At the transition-state theory on optB88-vdW//r2SCAN+rVV10 (no better than guessing on published processes) level, the initial uptake of tricarbonyl(trimethylenemethane)ruthenium after the inhibitor bis(dimethylamino)dimethylsilane (100 Pa; a layer with a one-molecule gap in each cell wherever it stays, which leaves SiOCH with none) on uncovered Mo(110) compared with a SiOCH surrogate, methylated amorphous SiO2 carrying 2.8 Si-bound CH3 and 1.4 OH per nm² (precursor gas at 10 Pa) (remark: r2SCAN+rVV10 missed its lab check on sticking probabilities; first steps on ideal surfaces, not a film's selectivity; one patch of a glass that a learned potential made; the limits are for a further step that takes 1 s or no time; the slab may have a lower form; this approach missed its lab check on selectivity; uptake on Mo(110) may be too high; uptake on SiOCH may be too low) shows a lower limit of log10 r_uptake(Mo(110)) − log10 r_uptake(SiOCH) at 250 °C of 7.5, a lower limit of log10 r_uptake(Mo(110)) − log10 r_uptake(SiOCH) at 350 °C of 7.0, an upper limit of the common logarithm of the uptake rate on Mo(110) divided by that on SiOCH, 250 °C of 9.1 and an upper limit of the common logarithm of the uptake rate on Mo(110) divided by that on SiOCH, 350 °C of 10.5.
At the HSE06 level, In on Hf's site in HfO2 (space group Pca21) (remark: this charge state isn't settled) shows a d_min(In–O), q = +1 of 2.03 Å, an off-center distance of the In dopant, charge state +1 of 0.29 Å, a d_min(In–O), q = -1 of 2.08 Å, an off-center distance of the In dopant, charge state -1 of 0.06 Å, a d_min(In–O), q = -3 of 2.14 Å and an off-center distance of the In dopant, charge state -3 of 0.23 Å.
According to r2SCAN+rVV10//rev-vdW-DF2, MnP-type NiSi (space group Pnma) has an enthalpy of formation at 298 K (harmonic approximation) of -0.486 eV/atom.
At the DD-PBE0 level, H at an interstitial site in a-In2O3 (180-atom model no. 6) (remark: a learned potential made the glass; the activation energy is too high, to judge by measurements) shows a long-range migration barrier from the lowest-energy site, charge state +1 of 1.42 eV.
At the rev-vdW-DF2 level, ethylcyclopentadienyl on the Rh(111) surface (lateral cell area: 1.57 nm²) shows an eΦ at an adsorbate coverage of 2.5 per nm² of 3.64 eV, a layer-averaged Bader charge of the adsorbates at a surface density of 2.5 nm⁻² of -0.26 e, an eΦ at an adsorbate coverage of 3.2 per nm² of 3.80 eV and a layer-averaged Bader charge of the adsorbates at a surface density of 3.2 nm⁻² of -0.24 e.
According to LDA, t-phase (P42/nmc) ZrO2 with La and Y dopants on 6.25% and 6.25% of the cation sites and compensating vacancies on 3.12% of the O sublattice (relaxed lattice parameters and positions (zero stress), one Zr28La2Y2O62 SQS, no configurational averaging) (remark: not checked against measurements) has a shortest pseudocubic lattice parameter of 5.087 Å, a median of the three pseudocubic lattice parameters of 5.088 Å and a longest edge of the pseudocubic cell of 5.118 Å.
According to r2SCAN+rVV10, a nanosheet of WSe2 with 5 layers arranged as AbA BcB AbA CaC AcA (stacking sequence read from the bottom up, capital letters denote anions) (remark: not checked against measurements) has an interlayer adhesion energy per interface of 22.04 meV/Å^2, a change in electrostatic potential from the bottom vacuum to the top vacuum of 49.5 mV and a 2D sheet polarization normal to the plane (positive toward the top) of 0.438 pC/m.
At the r2SCAN+rVV10 level, Fe-doped antipolar orthorhombic Pbca HfO2 with 18.8% Fe on the cation sites and 4.69% charge-compensating O vacancies on the O sites (relaxed lattice parameters and positions (zero stress), one Hf26Fe6O61 SQS, no configurational averaging) (remark: not checked against measurements) shows an energy relative to the polar orthorhombic Pca2_1 phase of -9.6 meV per formula unit.
At the PBE0-D3(BJ)//ωB97X-D3(BJ) level, the gas-phase dissociative electron attachment e⁻ + SnMe2(OH) → SnMe(OH) + CH3⁻ (remark: not checked against measurements) shows a thermochemical threshold at 0 K of 1.37 eV.
At the rev-vdW-DF2 level, atomic fluorine on Mo(110) (3 F adatoms per cell (5.3 nm⁻²), the most weakly bound one in its preferred site while the rest remain adsorbed) shows a maximum displacement of a substrate atom due to all F atoms in the supercell of 0.17 Å and an E_strain of the host lattice (whole cell, due to all F atoms) of 0.40 eV.
According to PBEsol on r2SCAN+rVV10 geometries, Ta in place of Hf paired with N in place of O at the 180° domain wall on (010) in polar orthorhombic (Pca21) Hf0.5Zr0.5O2 (Pbca-type DW (tetragonal-mode reversal, no polar-layer shift), alternating (001) cation planes, charge state 0, complex at (0, 0, 0) and (0.25, -0.25, -0.25) of the nonpolar parent, 3-coordinate O site, 53 Å² of DW per complex, DW migration with O crossing the cation plane) (remark: not checked against measurements) has an activation energy for the domain wall to step through the defect (easier direction) of 0.730 eV, an Ea for the wall step through the defect, harder direction of 1.002 eV, an overall energy barrier for the domain wall to pass the defect, easier direction of 0.736 eV, an overall energy barrier for the domain wall to pass the defect, harder direction of 1.062 eV and a barrier to domain-wall motion in the defect-free reference, same wall area of 0.729 eV.
At the rev-vdW-DF2 on r2SCAN+rVV10 geometries level, a pristine free-standing h-BN monolayer with one Br atom on its surface (landing-site geometry) shows a total spin magnetic moment of 1 μB.